Calculated properties

- Al6Ge5 [R-3c]: DFT (r2SCAN) main component Vzz of the EFG tensor at Al -2.28 ×10²¹ V/m², quadrupole asymmetry parameter for aluminum 0.64, absolute value of eQV_zz/h at the aluminum nucleus 8.09 MHz, max. NQR freq. (Al) 2.27 MHz
- orthorhombic Rb2CoAuO4 [Amm2, No. 38]: r2SCAN+U per-atom electron population of the occupied O(2p) states 5.0, occupied O 2p band center relative to the valence band maximum -2.25 eV
- orthorhombic YSc2Mg [Immm, No. 71]: DFT (r2SCAN) Y 4d partial density of states at the Fermi level per eV per Y atom 1.35, Sc 3d partial density of states at the Fermi level per eV per Sc atom 1.38
- tetragonal LaPtAuIn2 [P4/nmm, No. 129]: DFT (r2SCAN) main component Vzz of the EFG tensor at La 7.96 ×10²¹ V/m², quadrupole asymmetry parameter for lanthanum 0.00, absolute value of eQV_zz/h at the lanthanum nucleus 39.7 MHz, max. NQR freq. (La) 8.50 MHz
- tetragonal Ta5Nb2 [I4/mmm, No. 139]: DFT (r2SCAN) Ta 5d partial density of states at the Fermi level per eV per Ta atom 1.08, Nb 4d partial density of states at the Fermi level per eV per Nb atom 1.12
- Cu2ZnSnSeS3 [P1], 119Sn Mössbauer spectrum: DFT (r2SCAN) δ(Sn) relative to CaSnO3 or SnO2 1.71 mm/s, electric quadrupole splitting at the tin nucleus 0.13 mm/s, main component Vzz of the EFG tensor at Sn -1.46 ×10²¹ V/m², quadrupole asymmetry parameter for tin 0.81
- monoclinic Ba2Ni2In3 [C2/m, No. 12]: DFT (r2SCAN) per-atom electron population of the occupied Ba(5p) states 5.9, Ba 5p-band center vs. EF (occupied states) -14.03 eV, per-atom electron population of the occupied Ni(3d) states 9.0, Ni 3d-band center vs. EF (occupied states) -1.39 eV, per-atom electron population of the occupied In(5s) states 1.3, In 5s-band center vs. EF (occupied states) -5.61 eV
- tetragonal ScZr2Ru3 [P4/mmm, No. 123]: DFT (r2SCAN) shear modulus 85.7 GPa, Young's modulus 222 GPa, ν 0.29, mass per unit volume 8.63 g cm⁻³, bulk modulus B 179 GPa, AU 0.50